DFT results

G0W0 with spin-orbit coupling gives Hg₃Cd₄O₇HCl (space group P2/m, No. 10) a computed band gap of 2.4 eV. r2SCAN meta-GGA predicts that SrLiAs (space group P6̄m2, No. 187) has a density of 3.92 g/cm³ and a cohesive energy of 3.25 eV/atom. r2SCAN meta-GGA gives a neutral N monovacancy in Mo₃ZrN₆ (space group P6₃/mcm, No. 193) (N-rich chemical potentials) a formation energy of 0.2 eV. HSE06 hybrid DFT gives BSe (boron monoselenide) (space group P3̄m1, No. 164) a magnetic moment of 0.0 μB/atom. r²SCANh gives Ca15Sc(BO3)(SeO3)15 (space group P1) a density of 3.91 g/cm³ and an energy above competing phases of 19 meV/atom. HSE06 hybrid DFT gives VAlSiO₅ (space group Pnma, No. 62) a magnetic moment of 0.0 μB/atom. r2SCAN meta-GGA gives HgInAlS4 (space group I-4) a formation energy of -0.8 eV/atom. r2SCAN meta-GGA gives VHfScSiO₈ (space group I4̄m2, No. 119) a density of 5.33 g/cm³, an energy above competing phases of 30 meV/atom and a cohesive energy of 6.80 eV/atom. r²SCAN+rVV10 gives ZnSe₂O₅ (zinc diselenite) (space group Pbcn, No. 60) a density of 4.77 g/cm³, an energy above competing phases of -11 meV/atom and a cohesive energy of 3.73 eV/atom. r2SCAN meta-GGA predicts that FeCuSr₄O₈ (space group Cmmm, No. 65) has a volume of 13 Å³/atom. r2SCAN meta-GGA gives Al₂FeB₂ (space group P4/mbm, No. 127) a volume of 10 Å³/atom. r²SCAN+rVV10 predicts that Ag2Cd2Be2AlBS8 (space group P-4) has a formation energy of -0.8 eV/atom. r²SCANh predicts that NbWO4 (space group Pbcn) has a computed band gap of 0.8 eV. SCAN predicts that Bi₂Sr₄O (space group P4/nmm, No. 129) has a volume of 33 Å³/atom. r2SCAN meta-GGA gives an ordered Sn₀.₅Si₀.₅O₂(211) slab (space group I4₁md, No. 109) a surface energy of 1.0 J/m2. RPBE predicts that the (001) surface of MgNi26Pd2In8Ga3N8 (space group Pm) has an adsorption energy of H by RPBE of -0.24 eV, an adsorption energy of OH by RPBE of -0.42 eV and an adsorption energy of H less that of OH by RPBE of 0.18 eV. r2SCAN meta-GGA predicts that β-nickel(II) sulfide (nonmagnetic calculation) has a shear modulus of 67.2 GPa and a Young's modulus of 172 GPa. r²SCAN+rVV10 predicts that Rb₂Si₄O₉ (space group P6₃/m, No. 176) has a density of 3.82 g/cm³, an energy above competing phases of -14 meV/atom and a cohesive energy of 5.99 eV/atom. Experiment gives Rb2Si4O9 (amorphous) a density of 2.862 g/cm³. r2SCAN meta-GGA gives ordered Hf₀.₅Zr₀.₅Ir (space group Cmcm, No. 63) a volume of 18 Å³/atom. r2SCAN meta-GGA predicts that Hf₂MgCaO₆ (space group Pmc2₁, No. 26) has a density of 7.17 g/cm³, an energy above competing phases of 68 meV/atom and a cohesive energy of 6.85 eV/atom. r2SCAN meta-GGA predicts that InSiAsO₆ (space group P3̄1c, No. 163) has a bulk modulus of 211 GPa. r²SCAN+rVV10 predicts that BaSrCuH4F (space group Ama2) has a density of 4.35 g/cm³, an energy above competing phases of 10 meV/atom and a cohesive energy of 3.51 eV/atom. r²SCAN+U+rVV10 gives NiBF₅ (space group P1̄, No. 2) a bulk modulus of 33 GPa. HSE06 hybrid DFT predicts that Mg7Ni4V4O17 (space group P-1) has a largest atomic moment of 1.67 μB, a magnetisation of 0.00 T and a lead of parallel spins over the best other order of -27 meV per magnetic atom. r2SCAN meta-GGA predicts that a dilute Cu solute in C40 TaSi2 (space group P6222) has a heat of solution of Cu of 0.56 eV, a heat of solution of Cu at saturation of 0.71 eV, a change of volume by one atom of Cu of 1.1 Å³ and an excess of the heat at saturation over that from the element of 0.15 eV. r²SCAN+rVV10 predicts that OsMg₁₁Cs₁₂Cl₃₆ (space group P3̄1m, No. 162) has a volume of 27 Å³/atom. r²SCAN+rVV10 gives Au₃Sr₁₀LiO₁₅ (space group Cm, No. 8) a density of 6.33 g/cm³, an energy above competing phases of 48 meV/atom and a cohesive energy of 4.93 eV/atom. HSE06, as a correction to r²SCAN+rVV10 predicts that a Be₂Cs₃AsS₂(001) slab (space group C2/m, No. 12) has an ionisation energy by HSE06 of 1.87 eV and an electron affinity by HSE06 at the most stable face of -0.78 eV. HSE06 hybrid DFT predicts that Sr₃GeSe (space group Pnma, No. 62) has a computed least direct gap of 0.67 eV and a computed band gap with spin-orbit coupling of 0.64 eV. r²SCAN, harmonic predicts that LaBi2O4I (space group P4/mmm) has a lowest optical phonon at Γ (negative if imaginary) by r2SCAN of 48 cm⁻¹, a highest phonon at Γ without the LO shift by r2SCAN of 502 cm⁻¹, a lowest phonon among the waves that double the cell (negative if imaginary) by r2SCAN of 20 cm⁻¹, a most imaginary phonon (negative, or 0 if there is none) by r2SCAN of 0 cm⁻¹, a top of the phonon spectrum by r2SCAN of 523 cm⁻¹ and a mean phonon frequency by r2SCAN of 229 cm⁻¹. HSE06 hybrid DFT gives GaBiSr₂S₅ (space group Pnma, No. 62) a computed least direct gap of 3.02 eV and a computed band gap with spin-orbit coupling of 2.52 eV. r2SCAN meta-GGA predicts that the (210) surface of BiGa2S4 (space group P4/nnc) has a surface energy of 0.3 J/m2.